According to r2SCAN, static, by perturbation theory, Zn3SeS2 (R3m) has a static powder SHG coefficient of 7.69 pm/V and a static second-harmonic d coefficient for like polarizations in the most favorable direction of 14.89 pm/V.

According to r2SCAN, static, by perturbation theory, RbHg(NO2)3 (R3) has a static powder SHG coefficient of 2.91 pm/V and a static second-harmonic d coefficient for like polarizations in the most favorable direction of 4.28 pm/V.

According to r2SCAN, static, by perturbation theory, BiBeHBO4(OH) (P1) has a static powder SHG coefficient of 3.36 pm/V and a static SHG d_max (parallel polarizations) of 5.37 pm/V.

According to PBEsol, static, by perturbation theory, RbNbO3 (R3m) has a static powder SHG coefficient of 22.58 pm/V and a static SHG d_max (parallel polarizations) of 29.34 pm/V.

At the r2SCAN, static, by perturbation theory level, Cs2LiVO4 (Pmn21) shows a static powder SHG coefficient of 3.15 pm/V and a static second-harmonic d coefficient for like polarizations in the most favorable direction of 4.33 pm/V.

At the r2SCAN, static, by perturbation theory level, Zn3WN4 (Pmn21) shows a static powder SHG coefficient of 11.50 pm/V and a static SHG d_max (parallel polarizations) of 18.02 pm/V.

At the r2SCAN, static, by perturbation theory level, wurtzite-derived Zn2PN3 shows a static powder SHG coefficient of 3.28 pm/V and a static second-harmonic d coefficient for like polarizations in the most favorable direction of 4.18 pm/V.

At the LDA, static, by perturbation theory level, Sr2(BH4)I3 (Pm) shows a static powder SHG coefficient of 2.17 pm/V and a static SHG d_max (parallel polarizations) of 3.16 pm/V.

According to r2SCAN, static, by perturbation theory, BaGaH5 (R32) has a static powder SHG coefficient of 0.63 pm/V and a static second-harmonic d coefficient for like polarizations in the most favorable direction of 0.92 pm/V.

According to r2SCAN, static, by perturbation theory, TiSnO3 (R3m) has a static powder SHG coefficient of 34.70 pm/V and a static SHG d_max (parallel polarizations) of 45.86 pm/V.

According to r2SCAN, static, by perturbation theory, SrBeSiO4 (R3) has a static powder SHG coefficient of 0.90 pm/V and a static SHG d_max (parallel polarizations) of 1.32 pm/V.